DFT (r2SCAN) gives rhombohedral SrPd2Au (R-3m, rhombohedral) an avg. Bader vol. (Sr) of 18.1 Å3, an avg. Bader vol. (Pd) of 20.3 Å3 and an avg. Bader vol. (Au) of 22.0 Å3.